Computed values

La2Cr2CSi2 (space group I4/mmm, #139), (100) face, t_film = 7.9 Å by PBEsol → surface energy per unit area 1.50 J/m2
CaRu2O6 (space group P-31m, #162), (11-20) face, t_film = 5.2 Å by SCAN+rVV10 → E_vac − E_CBM 4.58 eV
Hf2Pt2AlBi (space group I-42d, #122) by r2SCANh → calculated electronic band gap 1.35 eV
Zr2In9 (space group P-3m1, #164), substitutional tantalum on the zirconium site, 1 out of 6 by r2SCAN+SOC → substitution energy 2.17 eV
SnSi7 (space group P2_1/m, #11) by PBEsol → density of electronic states g(E) within roughly 0.4 eV on either side of the Fermi level 0.164 states/eV per atom
GaAlS3 (space group R32, #155), substitutional selenium on the sulfur site (site 1 of 2), 1 out of 24 by HSE06 → substitution energy 0.43 eV
HfNb3C2N2 (space group Cm, #8), (010) face, t_film = 7.7 Å by HISS (remark: doubtful: it includes the strain energy of another functional's geometry) → surface energy per unit area 3.16 J/m2
BaSr2AlO (space group P4/mmm, #123) by PBEsol+D3 (remark: doubtful: the cell and its end members may not have kept one structure) → E_mix (ref. Ba3AlO and Sr3AlO, both Pm-3m) 7.615 meV/atom
Y5InAl4 (space group P4/mmm) by r²SCAN → density of electronic states g(E) within roughly 0.4 eV on either side of the Fermi level 0.415 states/eV per atom
YCu11Zn (space group P-1, #2), neutral boron at an interstitial site, 26-atom supercell by HSE06 → density of electronic states g(E) within roughly 0.4 eV on either side of the Fermi level 0.313 states/eV per atom
TiAu4 (space group I4/m, #87) by r²SCAN → atomic volume 17.0 Å^3/atom
RhPd5 (space group Cmmm), (010) surface, 11.6 Å film by WC (remark: doubtful: it includes the strain energy of another functional's geometry) → surface energy per unit area 1.86 J/m2
Ag2ZnSnS3Te (space group P1, #1), substitutional phosphorus on the sulfur site (site 2 of 2), 1 out of 15 by r²SCAN → a 5.650 Å, lattice constant b 5.653 Å, length of lattice vector c 7.340 Å, avg. dopant–NN distance (4 neighbors) 2.405 Å, relative change in volume per atom -0.204 %
CsTiTeSe (space group Cc) by SevenNet-0 (machine-learned potential) → transverse elastic wave velocity in the polycrystal 0.894 km/s, θ_D from elastic constants 87.53 K
Ga7AlAs7Sb (space group R3m, #160), neutral vacancy on the gallium sublattice (site 4 of 7), 48-atom supercell by PBEsol (remark: doubtful) → total magnetization of the cell 0.240 μB, max. atomic spin moment m_s 0.031 μB
Li3SbNi2O6 (space group C2/m, #12) by HSE06 → calculated electronic band gap 4.51 eV
Pb4CdSe2Te3 (space group Cm, #8), neutral antisite cadmium on the lead sublattice (site 4 of 4), 30-atom cell, chemical potentials of the pure elements by r2SCAN+SOC (remark: doubtful: it includes the strain energy of another functional's geometry) → defect formation enthalpy ΔH_f 0.01 eV
CsCu3O2 (space group P-3m1), Pt substituting for Cu, 5.56% Pt by r²SCAN → a 5.109 Å, length of lattice vector c 5.611 Å, avg. dopant–NN distance (2 neighbors) 2.030 Å, relative change in volume per atom 0.464 %
Mn4RhCo3 (space group I4/mmm), (100) surface, 6.1 Å film by PBEsol → surface energy per unit area 2.64 J/m2
rock salt YP (space group Fm-3m, #225), neutral hydrogen at an interstitial site, 32-atom supercell, Y-rich conditions by MS1 (remark: doubtful: it includes the strain energy of another functional's geometry) → defect formation enthalpy ΔH_f 0.66 eV
PdAu4Ag4 (space group I4/mmm, #139), substitutional lithium on the silver site, 1 out of 12 by PET-OMat-S (machine-learned potential) → substitution energy -1.01 eV
Cs2InCrBr6 (space group Fm-3m, #225), neutral vacancy on the bromine sublattice, 30-atom cell, chemical potentials of the pure elements by LDA (remark: not the ground state; doubtful: it includes the strain energy of another functional's geometry) → defect formation enthalpy ΔH_f 2.34 eV
ScAlGe (space group C2/m, #12), (100) face, t_film = 12.3 Å by PBEsol → density of electronic states g(E) within roughly 0.2 eV on either side of the Fermi level 0.591 states/eV per atom
Ag2AlBO4 (space group I-4, #82), (100) face, t_film = 7.2 Å by LDA → E_vac − E_CBM 4.88 eV
AsNbO4 (space group P-1, #2), substitutional nickel on the arsenic site, 1 out of 6 by DSH (remark: doubtful: this method may have relaxed the cell to another structure than the given one) → calculated maximum gap around the Fermi energy 2.037 eV, calculated ε(lowest unoccupied) − ε(highest occupied) 2.037 eV
Ir3Rh3Pt (space group R-3, #148), (0001) face, t_film = 8.8 Å by MACE-MPA-0 (machine-learned potential) → surface energy per unit area 2.15 J/m2
BaSrZn2 (space group R3m, #160), neutral antisite barium on the strontium sublattice, 28-atom supercell by HSE12s → density of electronic states g(E) within roughly 0.4 eV on either side of the Fermi level 0.875 states/eV per atom
Zr8Cu (space group I4/mmm), (100) surface, 18.9 Å film by vdW-DF3-opt1 → calculated electronic band gap 0.00 eV
CaSn2S4 (space group Ama2, #40), neutral antisite tin on the sulfur sublattice (4-fold site), 28-atom supercell by AM05 → calculated maximum gap around the Fermi energy 0.848 eV, calculated ε(lowest unoccupied) − ε(highest occupied) 0.848 eV
CdGe2O5 (space group P-1), Au substituting for Cd, 1 in 4 by r²SCAN → substitution energy 4.06 eV
Li2PbF6 (space group P-31m, #162), (11-20) face, t_film = 7.6 Å by HSE06 → E_vac − E_CBM 7.06 eV
In2GaAlP2As2 (space group C2, #5) by r²SCAN → transverse elastic wave velocity in the polycrystal 2.942 km/s, θ_D from elastic constants 337.2 K